{"formula": "bond scission of adsorbed Ru(C2H5)F4 that gives RuF4* and C2H5* on the Al-terminated (100) surface of RuAl", "xc": "r2SCAN+rVV10//rev-vdW-DF2", "remark": "this method puts whole depositions too far uphill", "reaction energy for separately adsorbed reactants and products [eV]": -0.14}